Computed values

[ωB97M-V/SMD//B3LYP-D4 with no outer waters] [TaO(C2H4NO2)(OH)4]2- (solvent: water), distorted octahedral, singlet, ligand bound by 1 amine N; ligand, in any protonation state: glycinate: Ta charge in Knizia's intrinsic atomic orbital scheme = 1.87 e, q_IAO(gly) = -0.78 e, mean partial charge per coordinated hydroxide in the intrinsic atomic orbital basis = -0.55 e, oxo oxygen partial charge from intrinsic atomic orbital analysis = -0.90 e, highest IAO charge on any H atom = 0.392 e